Calculated properties

We ran DFT-PBEsol on an As-on-Ag substitution in 3R-silver aluminate (1/7 substitution) (remark: doubtful) and found that its total spin magnetic moment of the cell is 0.478 μ_B. When an O-on-F substitution in CaNiF₆ (R3̄, #148) (1/24 substitution) is calculated with r2SCAN+rVV10, the total spin magnetic moment of the cell is 1 μ_B and the maximum local spin moment is 0.844 μ_B.